First-principles data

When Sc- and P-codoped o-HfO₂ (Pca2₁), Sc at 6.25% and P at 6.25% of the cation sublattice (stress-free, one quasi-random Hf28Sc2P2O64 cell) is calculated with DFT (LDA) (remark: not checked against measurements; uncertain, as one strain is very soft), the polycrystalline bulk modulus in the Hill approximation is 194 GPa and the shear modulus G (VRH) is 87 GPa.

We ran r2SCAN+rVV10 on Al-V co-doped m-ZrO₂ (P21/c), 3.12 cat% Al and 3.12 cat% V (stress-free, one quasi-random Zr30AlVO64 cell) (remark: not checked against measurements) and found that its polycrystalline bulk modulus in the Hill approximation is 199 GPa and its shear modulus G (VRH) is 84 GPa.

We ran DFT (LDA) on Ca- and W-codoped o-Hf₀.₅Zr₀.₅O₂ (Pca2₁), Ca at 3.12% and W at 3.12% of the cation sublattice (stress-free, one quasi-random Hf15Zr15CaWO64 cell) (remark: not checked against measurements) and found that its polycrystalline bulk modulus in the Hill approximation is 221 GPa and its shear modulus G (VRH) is 111 GPa.

We ran DFT-HSE06 on Pca21-phase Hf₀.₅Zr₀.₅O₂ doped with 6.25% Gd and 3.12% Ge (cation-site basis) and containing 1.56% compensating O vacancies (O-site basis) (stress-free, one quasi-random Zr15Hf14Gd2GeO63 cell) (remark: not checked against measurements) and found that its polycrystalline bulk modulus in the Hill approximation is 196 GPa and its shear modulus G (VRH) is 93 GPa.